Calculated properties

Ga2Al2NP3 (R3m), neutral P vacancy (next to 1 Al and 3 Ga), 32-atom cell, from the pure elements; PBEsol; formation energy: 2.84 eV
La1 S6 Y3(010) slab (P2<sub>1</sub>/m, No. 11), film 4.0 angstroms in thickness; PBEsol; E<sub>vac</sub> − E<sub>CBM</sub>: 3.60 eV
W4TeS7 (Pm); r²SCAN+rVV10 (remark: doubtful: it includes the strain energy of another functional's geometry); energy of mixing ΔE<sub>mix</sub> (reference states: WTe<sub>2</sub> and WS<sub>2</sub>, both in space group Pmn21): -5.655 meV/atom
K1 O3 Ta1 (Cmmm, No. 65); HSE06; calculated widest DOS gap near the Fermi level E<sub>F</sub>: 3.582 eV; calculated ε(lowest unoccupied) − ε(highest occupied): 3.582 eV [expt.: K1 O3 Ta1 (perovskite, Pm-3m): band gap 3.5 eV]
Sc3VRu4 (P4/mmm); optB88-vdW; calculated band gap E<sub>g</sub>: 0.00 eV
Ag7Cu3 (P4/mmm), (101) surface, 8.5 Å film; r2SCAN; electron work function: 4.21 eV
Cd1 Mg1 S1 Se1(100) slab (Pmn2<sub>1</sub>, No. 31), film 6.2 angstroms in thickness; r2SCAN; calculated lowest direct bandgap: 2.870 eV
In1 Te1 (Fm-3m, No. 225), Sn at the In position (Sn<sub>In</sub>), on 1 of 16 sublattice sites; r²SCAN+SOC (remark: doubtful: it includes the strain energy of another functional's geometry); substitution energy E<sub>sub</sub>: 0.40 eV
As2 La3 S1(100) slab (Immm, No. 71), film 8.5 angstroms in thickness; GAM; electron work function: 2.72 eV
LiAlTe2 (I-42d), (110) surface, 15.7 Å film; LDA; calculated lowest direct bandgap: 2.168 eV
K4 N6 O12 Ru1 (R-3, No. 148), neutral K vacancy (V<sub>K</sub>) (site 2 of 2), 46-atom host supercell; r2SCAN; average outward breathing displacement of the defect's nearest neighbours: 0.165 Å; greatest distance moved by any host atom: 0.286 Å
MgCuPI (Pmm2), neutral P-on-Cu antisite, 32-atom cell; LAK; N(E) within ~0.4 eV of E<sub>F</sub>: 0.382 states/eV per atom